First-principles data

Crystal; Symmetry; Method; Remark; Enthalpy of formation [eV/atom]; expt.
LaMn2Li3; P6/mmm; DFT-PBEsol; not the ground state; 0.37; -
δ-niobium(III) nitride; -; DFT-PBE; -; -1.00; NbN (phase not stated): formation enthalpy -236.4 kJ/mol (298.15 K)
Al3P2As; Cc; PET-OMat-S (machine-learned potential); -; -0.58; -
ordered SrTe0.75Se0.25; Pm-3m; DFT-PBEsol; -; -1.79; -
Y2CoTiO6; Fm-3m; DFT-PBEsol; -; -2.68; -
CaZrFe4; F-43m; DFT-PBEsol; -; 0.01; -
GdLiAl3; I4mm; DFT-PBEsol; -; -0.28; -
HfZr5N6; P-6m2; AM05; doubtful: it includes the strain energy of another functional's geometry; -2.03; -
Hf3NbN4; R-3m; revTPSS; doubtful: it includes the strain energy of another functional's geometry; -1.67; -
In5Ga3; C2/m; SevenNet-0 (machine-learned potential); doubtful; 0.05; -
HfPtS2Se2; P3m1; r2SCAN+rVV10; -; -1.09; -
Ag2Cu3NiSn2; Pm; AM05; doubtful: it includes the strain energy of another functional's geometry; 0.05; -
HfMoN2; P-6m2; DFT-PBE; -; -0.83; -
ordered ZnTe0.75S0.25; Cm; AM05; doubtful: it includes the strain energy of another functional's geometry; -0.45; -
Mo3Ti; Pm-3n; PET-OMat-S (machine-learned potential); -; 0.01; -
ordered InSe0.75S0.25; P3m1; r2SCAN+D3(BJ); -; -0.68; -